Q: What does r2SCAN give for Ag2ClBr [I-42d]?
A: The unit-cell edge length a is 6.076 Å, the c-axis length is 12.36 Å, the mass density is 4.821 g/cm³, the ⟨dNN⟩ is 2.620 Å and the minimum interatomic distance is 2.593 Å.

Q: What does r2SCAN give for Cd substituting for Ti in Ti3Cu3O [Fd-3m] (1 in 12)?
A: The substitutional energy is 1.5 eV.